According to HSE06, AuInPd$_2$Sn$_2$ in P-3m1 has a calculated energy band gap of 0.00 eV.

According to PBEsol+DMFT, Al$_3$GaMn$_{12}$ in Im-3m has a calculated energy band gap of 0.00 eV.

According to HSE06, a thin (101)-oriented layer of Ag$_2$InSr$_2$ (about 9 Å thick (on the ordered crystal's own axes), with Ba for the outermost Sr) has a calculated energy band gap of 0.00 eV.

At the WC level, Au$_2$Mg$_3$Pt in P4/mmm shows a calculated energy band gap of 0.00 eV.